At the HSE06 level, ordered Rb2.5Na0.5As (P63/mmc) shows a calculated lowest direct bandgap of 0.59 eV and a calculated band gap with SOC of 0.41 eV.

According to r2SCAN+rVV10, Sr3B2Se6 (C2/c) has a calculated Eg of 2.16 eV.

At the r²SCAN level, PtYGe (P-6m2) shows a PDOS(EF) of yttrium 4d orbitals per eV per atom of Y of 0.62, a PDOS(EF) of platinum 5d orbitals per eV per atom of Pt of 0.22, a PDOS(EF) of germanium 4s orbitals per eV per atom of Ge of 0.021 and a PDOS(EF) of germanium 4p orbitals per eV per atom of Ge of 0.42.

According to r2SCAN+U shifted to the HSE06 gap, Fe5Mn2Si8O24 (Pnnm) has a refractive index for 589 nm light polarised parallel to the a-axis of 1.82, an index of refraction along b at a wavelength of 589 nm of 1.76 and a nc(589 nm) of 1.91.

At the r2SCAN+rVV10 shifted to the HSE06 gap level, CsNa2LaCl6 (R3) shows a refractive index extrapolated to infinite wavelength of 1.63, a high-frequency relative permittivity of 2.64, a refractive index at 589 nm of 1.64, a birefringence in the long-wavelength limit of 0.006, an optical anisotropy Δn (589 nm) of 0.006 and an Abbe value of 50.

At the r²SCAN level, Zr4Al2S (C2/m) shows a ρλ figure of merit along the worst transport axis of 24.2 ×10⁻¹⁶ Ω m².

According to r²SCAN, NiY4S3 (P2/c) has a ρλ figure of merit along the worst transport axis of 51.8 ×10⁻¹⁶ Ω m².

At the r²SCAN level, GaTbTeO6 (P312) shows a valence-band separation Ev1 − Ev2 of 0.03 eV.

At the r²SCAN level, Sn2In7Ca2 (C2/m) shows a volume per atom of 27.4 Å³ per atom.

At the r²SCAN level, SnSc2Se (Pmmn) shows a DOS at EF with SOC of 0.26 per eV per atom.

At the r²SCAN level, Pt2MgY2 (Immm) shows a nearest-neighbour Mg–Pt distance of 2.71 Å and a nearest-neighbour Y–Pt distance of 2.93 Å.

At the r2SCAN+rVV10 level, Sr2AgAs (Fm-3m) shows a C11 of 93.7 GPa, a C12 of 17.8 GPa and a C44 of 23.1 GPa.